DFT results

- Pb3STe2 (I4/mmm, tetragonal), (100)-oriented surface, 4.5 Å slab: r2SCANh EA 3.3 eV
- ZrSn3S8 (P2/m, monoclinic), sheet, 2-layer stack: MACE-MPA-0+D3(BJ) (machine-learned potential) cleavage energy 0.4 J m⁻²
- alpha-LiAlO2 (R-3m), F substituting for O, under -0.75% of biaxial strain in the (0001) plane ({111} on the underlying cubic axes), 1 in 14: DFT-PBEsol substitution energy E_sub 3.9 eV
- Hf3P2 (Pnma, orthorhombic), neutral V_{Hf} defect (site 1 of 3), 40-atom supercell, Hf-rich conditions: DFT-r2SCAN (remark: doubtful: it includes the strain energy of another functional's geometry) formation energy E_f 2.7 eV
- Al2PAs (Cm), (010) surface, 6.0 Å film: DFT-PBEsol EA 5.2 eV
- MgZnSi2O6 (R3), V substituting for Si (site 1 of 2), 25% V: HSE03 calculated gap between the highest occupied and lowest unoccupied levels 2.690 eV, net spin magnetisation per cell 1 μ_B, maximum spin magnetic moment on a single atom 0.791 μ_B
- theta-Al2Cu, neutral N_{i} defect, 24-atom supercell, Cu-rich conditions: DFT-PBE formation energy E_f -1.0 eV
- KLaRuO4 (I4mm), N substituting for O (next to 1 Ru), under +3% of biaxial strain in the (001) plane, 25% N: DFT-PBEsol lattice constant a 3.970 Å, lattice parameter c 12.22 Å, d_avg (doped site to nearest atom) 1.834 Å, volume change per atom -0.403 %
- Na2Li2B2O5 (P1): DFT-PBE calculated E_gap 4.1 eV
- TiMoP2 (Imm2, orthorhombic): DFT-PBEsol DOS within ~0.4 eV of EF 0.293 states/eV per atom
- orthorhombic nickel monogermanide (Pnma, orthorhombic), (100)-oriented surface, 13.3 Å slab: revPBE (remark: doubtful: it includes the strain energy of another functional's geometry) E_surf 1.5 J m⁻²
- Na4OBr2 (I4/mmm, tetragonal), P_{O} defect, site fraction 1/5: DFT-PBE net spin magnetisation per cell 1 μ_B, maximum spin magnetic moment on a single atom 0.695 μ_B